compound  case  theory  remark  result
H-covered Si(111)  reaction SiH4(g) + H* → SiH3* + H2(g) (exchange with a surface group; the molecule's Si atom gives one of its own H atoms to the leaving group, and takes the surface's) at a surface Si atom, 1.15 nm² cell  ωB97M-V//r2SCAN+rVV10 with a CCSD(T) cluster correction  not checked against measurements  adsorption energy before reaction (negative if bound) -0.17 eV; reaction energy (from the separated reactants to the separated products) -0.17 eV; reaction energy (from the separated reactants to the adsorbed products, before desorption) -0.21 eV; desorption energy of the gaseous product 0.04 eV
amorphous SiO₂ surface with 4.1 OH nm⁻²  etch step (*O)3SiF + H2O(g) → (*O)2SiF(OH) + *OH (H2O breaking the Si-O back bond), at a site where one Si atom starts bonded to F at 1.59, O at 1.60, O at 1.63, O at 1.63 Å, 1.45 nm² cell  ωB97M-V//r2SCAN+rVV10  not checked against measurements; one patch of a glass that a learned potential made; one site of one small amorphous model; the reference surface relaxed to a lower form; the surface is metastable, as it has a lower form  adsorption energy before reaction (negative if bound) -0.72 eV; reaction energy (from the separated reactants to the product) -1.16 eV; reaction energy (from the separated reactants to the product, at the best site found) -1.25 eV